Computed values

formula, symmetry, functional, remark, mean electron effective mass [electron masses]
ordered InP₀.₇₅As₀.₂₅, "P3m1, No. 156", HSE06, -, 0.07
La6MoO12, R-3, LDA, doubtful, 4.50
Ge₂SeS₂, "Cc, No. 9", PBEsol, -, 1.15
MgNaAgSnS4, I-4, PBEsol, -, 0.21
MgSn₂S₂Se, "I4/mmm, No. 139", SCAN, -, 0.30
LiAlC, F-43m, TM, -, 0.26
RbMgAgTe2, I-4m2, r²SCAN, -, 0.19
HgZnCd₂SSe₃, "Cm, No. 8", PBEsol, doubtful: the gap is so narrow that the bands may be inverted, 0.04
ordered Si₀.₇₅Ge₀.₂₅S, "Cm, No. 8", HSE06+D3(BJ), -, 0.28
Ba₂AlTaO₆, "Fm3̄m, No. 225", r²SCAN, -, 0.92
Pb3Hg2Se5, R3m, LDA, doubtful: the gap is so narrow that the bands may be inverted, 0.13
AgScSe₂, "I4̄2d, No. 122", r²SCAN, -, 1.05
Mg₂Zn₂SnSiO₈, "C2/m, No. 12", HSE12, -, 0.32
CaZnSi₂N₄, "I4̄, No. 82", WC, -, 0.35
Ba₂YAuO₆, "Fm3̄m, No. 225", HSE06, doubtful, 0.47
KRbLiVTe4, I-4, r2SCAN+SOC, -, 1.33
BaAl₂Se₄, "I4/m, No. 87", PBEsol, -, 0.47
Fr₂KTl₃Cl₆, "Amm2, No. 38", PBEsol, -, 0.51
HfSn₃S₇Se, "R3m, No. 160", r²SCAN, -, 0.42
K₃RbPd₂H₄, "Amm2, No. 38", EV93, -, 0.37
LiScSn2O6, R3, r²SCAN, -, 0.42
KNaC₂N₂, "Pmc2₁, No. 26", PBEsol, -, 1.99
RbBa2O6At, R-3, LDA, -, 0.67
Al₄PN₃, "Pm3̄m, No. 221", TM, -, 0.26
Sb₂ScAlO₆, "R3m, No. 160", r²SCAN, -, 0.52
Ca4AlGa3O10, Fmm2, r²SCAN, -, 0.35
Pb6HgS6Se, R3m, r²SCAN, -, 0.21
Ag₂GeSe₂Te, "Cmc2₁, No. 36", r²SCAN, -, 0.07
KGaO₂, "P6₃/mmc, No. 194", PBEsol, -, 0.32
AgPbBr₃, "Pm, No. 6", PBEsol, doubtful, 0.41
LiInS₂, "R3̄m, No. 166", r²SCAN, -, 0.48
Ga₂B₂P₃Sb, "R3m, No. 160", HSE06, doubtful, 0.34